Simulation summary

[r2SCAN+rVV10] Rb4S3Te3 in P1: change of the mean refractive index with pressure = 114.44 10⁻³ per GPa, largest stress-optic coefficient = 120.5 per TPa, largest acousto-optic figure of merit for longitudinal sound = 903.42 10⁻¹⁵ s³/kg, largest Brillouin figure n⁷p²/ρv = 10064.9 10⁻⁹ m² s/kg
[the Bethe-Salpeter equation for an X-ray absorption spectrum (on r2SCAN's bands)] F7NSi in R3m: cross-section at the first peak of the N K edge by the Bethe-Salpeter equation = 25.66 Mb
[r2SCAN+rVV10] spinel MgO4Rh2(211): surface energy = 2.24 J/m²
[r²SCAN] HoMn6Ge6 in P6/mmm, (20-21) surface: surface energy = 1.44 J/m²
[r²SCAN] Li2O5Si2 in Pbcn: formation energy = -2.83 eV per atom [lab value: Li2O5Si2 (phase not stated): formation enthalpy = -2560.9 kJ/mol, or -2.9491 eV/atom (single crystal, 298.15 K, solution calorimetry)]
[r²SCAN] Al4As5Ga in R3m, temperature: 300: lattice thermal conductivity in its best direction at 300 K by the Boltzmann equation in r2SCAN = 55.98 W/(m K), mean lattice thermal conductivity with one isotope of each element at 300 K by the Boltzmann equation in r2SCAN = 48.81 W/(m K), share of the heat-carrying phonons' scattering that is by four-phonon collisions at 300 K by the Boltzmann equation in r2SCAN = 12.0 %, free path beyond which half of the heat is carried at 300 K by the Boltzmann equation in r2SCAN = 231.0 nm, lattice thermal conductivity along a at 300 K by the Boltzmann equation in r2SCAN = 55.98 W/(m K), lattice thermal conductivity along b at 300 K by the Boltzmann equation in r2SCAN = 55.98 W/(m K)
[Boltzmann equation in r2SCAN] AgAlAs4Ge2 in I-4, temperature: 300, grain: 50: mean lattice thermal conductivity at 300 K by the Boltzmann equation in r2SCAN = 9.59 W/(m K), lattice thermal conductivity in its worst direction at 300 K by the Boltzmann equation in r2SCAN = 8.39 W/(m K), ratio of the best direction's lattice thermal conductivity to the worst's at 300 K by the Boltzmann equation in r2SCAN = 1.22, mean width of the phonons, as a share of their frequency, at 300 K by the Boltzmann equation in r2SCAN = 0.84 %, share of the lattice thermal conductivity that is tunnelling between modes at 300 K by the Boltzmann equation in r2SCAN = 0.69 %, mean lattice thermal conductivity in r2SCAN at 300 K in grains of 50 nm = 3 W/(m K)
[r²SCAN] B2Cu2Se3Te(20-1) in P2_1: surface energy = 0.31 J/m²